DFT results

formula & symmetry & system & functional & remark & result & expt. \\
\hline
cubic SrVO3 & Pm-3m & +6.75% shear strain between [110] and [001] & LDA & - & calculated band gap 0.0 eV & - \\
RhFe3 & Pmmn & - & PBEsol & doubtful & longitudinal speed of sound in a polycrystal 5.964 km/s; transverse speed of sound in a polycrystal 3.633 km/s; elastic Debye temperature 535.5 K & - \\
ZnCu$_2$Ti & No. 123 & - & r²SCAN & doubtful: it includes the strain energy of another functional's geometry & energy of formation -0.1 eV/atom & - \\
Sn$_5$Ge$_3$O$_8$ & No. 99 & P4mm chemical order, 33% hetero-pairs & rev-vdW-DF2 & - & energy relative to the P4mm order with 50% unlike pairs 4.138 meV/atom & - \\
La$_2$S$_2$Te & No. 71 & - & r²SCAN & - & calculated smallest direct gap 2.539 eV & - \\
WTaAs$_2$ & No. 44 & - & r2SCAN+SOC & - & energy of formation -0.2 eV/atom & - \\
Hf4TaSe8Te2 & P3m1 & - & LDA & doubtful: it includes the strain energy of another functional's geometry & energy of formation -1.1 eV/atom & - \\
cubic perovskite TaLiO$_3$ & - & - & LDA & - & bulk modulus 220 GPa & TaLiO3 (trigonal, R3c): bulk modulus = 126.36 GPa (298 K, Hill average of measured adiabatic single-crystal elastic constants) \\
MgCu4In & F-43m & - & PET-OMat-S (machine-learned potential) & - & volume 15 Å³/atom & - \\
Al$_{10}$Ni$_2$NbTaTi$_2$ & No. 139 & - & LDA & - & net moment 0.1 μB/atom & - \\
CdZrN2 & I41/amd & - & BEEF-vdW & - & bulk modulus 160 GPa & - \\
FrCrF6 & R-3m & spins alternating (0001) planes & r²SCAN & - & net moment 0.0 μB/atom & - \\
Ni$_2$PtCo$_3$Mn$_2$ & No. 25 & - & MACE-MPA-0 (machine-learned potential) & - & energy of formation -0.1 eV/atom & - \\
MoTi$_2$Te$_6$ & No. 187 & - & rev-vdW-DF2 & - & volume 27 Å³/atom & - \\
Cd2Mn2SSe3 & P1 & - & HSE06 & doubtful: it includes the strain energy of another functional's geometry & energy of formation -0.9 eV/atom & - \\
Ni$_4$IrW & No. 216 & biaxially strained by -0.5% in the (001) plane & MACE-MPA-0 (machine-learned potential) & - & volume 12 Å³/atom & - \\
V3Co2 & C2/c & - & optPBE-vdW & - & density of states within about 0.4 eV of the Fermi level 1.329 states/eV per atom & - \\
In2Al2BP5 & Cm & +2.4% biaxial strain in the (010) plane, other dimensions held & HSE06 & - & calculated band gap 1.5 eV & - \\
FeIrHfB$_2$ & No. 119 & - & HSE06 & - & volume 11 Å³/atom & - \\
PtTi$_3$S$_8$ & No. 164 & - & rev-vdW-DF2 & - & energy of formation -1.2 eV/atom & - \\
RbYIn2I6 & R3 & - & SevenNet-l3i5 (machine-learned potential) & doubtful: it relaxed to a cell whose proportions differ from the given one's by over 8% & energy of formation -1.2 eV/atom & - \\
Ta2WMo6 & C2/m & +2% uniaxial strain along [001] & EAM (force field) & - & energy relative to the unstrained cell 5.765 meV/atom; uniaxial stress, positive in tension 5.701 GPa & - \\
TaNiSr$_2$O$_6$ & No. 225 & FM state & optB88-vdW & - & density of states within about 0.4 eV of the Fermi level 0.180 states/eV per atom; spin polarisation near the Fermi level 75.17 %; largest spin moment on one atom 0.841 μB & - \\
MgCo2Pd9 & I4/mmm & - & PBEsol & - & net moment 0.5 μB/atom & - \\
AlBNP & No. 12 & pressurized to 5 GPa & mBJ & - & hole mass (harmonic mean over directions) 0.707 m_e & - \\
ZrSe3 & P21/m & +2% biaxial strain in the (001) plane & HSE06+D3(BJ) & - & calculated smallest direct gap 1.565 eV & - \\
T′-type Ni$_2$La$_3$O$_6$ & - & - & r²SCAN & - & calculated band gap 0.0 eV & - \\
CoAl$_7$MoNb$_2$ & No. 8 & - & HISS & - & volume 15 Å³/atom & - \\
PdNiCo$_2$ & No. 11 & - & PBEsol+DMFT & - & calculated band gap 0.0 eV & - \\
tetragonal SmB₅C & P4mm, tetragonal & - & SCAN+rVV10 & - & net moment 0.8 μB/atom & - \\
Bi$_2$CdS$_4$ & No. 166 & - & r2SCAN+D4 & - & calculated band gap 1.2 eV & - \\
TiZrVS6 & P3m1 & - & HSE06 & - & net moment 0.1 μB/atom & - \\